Calculated properties

Compound	Space group	Case	Theory	Remark	Result
o-HfO₂	Pca2₁	palladium substitutional on hafnium (Pd_Hf)	HSE06	-	E_ZPL (electron capture, initial charge -1) 3.25 eV; reorganisation energy λ for electron capture by a centre of charge -1 1.36 eV; average phonon energy for electron capture in charge state -1 73 meV; lower-bound Huang-Rhys factor for capture of an electron by the defect with charge -1 18.6; classical barrier height E_b for radiationless electron capture at defect charge -1 0.65 eV; emission peak energy for radiative electron capture in charge state -1 1.89 eV
cubic BP	-	chromium substitutional on boron (Cr_B)	HSE06	this method missed its lab check on levels	E_ZPL (electron capture, initial charge +1) 1.20 eV
ferroelectric LiTaO3	R3c	Mo on Ta's site	r2SCAN with HSE06 band edges	a charge may not be stable	no-phonon line energy for hole trapping by the defect in charge state 0 3.59 eV; Franck-Condon shift d_FC for capture of a hole by a center of charge 0 1.04 eV; average phonon energy for hole capture in charge state 0 84 meV; lower bound on the Huang–Rhys factor S for hole capture in charge state 0 12.4; classical activation barrier to radiationless hole capture at a centre of charge 0 1.55 eV; emission linewidth at 300 K for hole capture by the 0 charge state 0.73 eV
beta-SiC	-	beryllium substitutional on silicon (Be_Si)	r2SCAN with HSE06 band edges	-	no-phonon line energy for hole trapping by the defect in charge state -2 1.43 eV; Franck-Condon shift d_FC for capture of a hole by a center of charge -2 0.30 eV; average phonon energy for hole capture in charge state -2 55 meV; lower bound on the Huang–Rhys factor S for hole capture in charge state -2 5.4; classical activation barrier to radiationless hole capture at a centre of charge -2 1.08 eV; emission linewidth at 300 K for hole capture by the -2 charge state 0.34 eV